DFT results

[RPBE//rev-vdW-DF2] reaction Co(acac)3* → Co(CH3C(O)CHC(CH2)O)(acac)2* + H* on Si-terminated CoSi2(111), acac: acetylacetonate (remark: the reactant is unbound in this method, so this means little): forward barrier E_a,fwd, referenced to the adsorbed reactant = 0.96 eV